Formula; System; Theory; Remark; Hf 4f7/2 binding energy (referenced to the vacuum level of the adsorbate-free surface, calibrated to one measured line) [eV]
clean (001) face of HfO2 in the monoclinic phase; "surface Hf atom (bonded to 4 O, and to 2 O of the adsorbate; 0.8 Å below the adsorbate-free surface's top heavy atom) beside intact adsorbed Mo(CO)6, 0.95 nm⁻² coverage"; PBEsol ΔSCF on r²SCAN+rVV10 geometries; "its lab check passed, but had no case like this; the surface is metastable, as it has a lower form; its calibration, in a metal, may not carry over; a bond of the surface opens; less sure, as electrons probably drifted into a level that the hole pulls down; less sure for a transition metal in a compound"; 21.92